CsRbLa2O4 (No. 187), (11-20) face, 3.7 Å thick film / HSEsol / conduction band minimum below the vacuum level: 0.75 eV
Pb5CdS6 (No. 12), (1 0 0) face, 10.1 Å thick film / EV93 / conduction band minimum below the vacuum level: 3.67 eV
Bi2O2ClBr (P4mm), sheet, 1 layer / rev-vdW-DF2 (remark: doubtful) / conduction band minimum below the vacuum level: 4.99 eV
WMoS3Se, 2D slab / HSE06 hybrid DFT (remark: doubtful) / conduction band minimum below the vacuum level: 3.65 eV
Cs2TeCl4Br2 (No. 139), (1 0 0) face, 15.1 Å thick film / r2SCAN+D4 / conduction band minimum below the vacuum level: 3.91 eV
CrSCl (No. 59), 2D slab, 1 layer thick / r2SCAN meta-GGA / conduction band minimum below the vacuum level: 5.79 eV
GeTe2 (No. 122), (1 1 0) face, 12.4 Å thick film / HSE06 hybrid DFT / conduction band minimum below the vacuum level: 4.71 eV
WMo2Se3Te3, 2D slab / DFT (PBEsol) (remark: doubtful) / conduction band minimum below the vacuum level: 3.52 eV